magnesium iron oxide MgFeO$_{2}$ (R$\bar{3}$m), -0.8% biaxial strain in the (0001) plane / DFT (PBEsol) / volume per atom 9.4 Å^3/atom
intermetallic RhCu$_{3}$ (Cmmm), +0.75% biaxial strain in the (001) plane / DFT (PBE) / volume per atom 12.7 Å^3/atom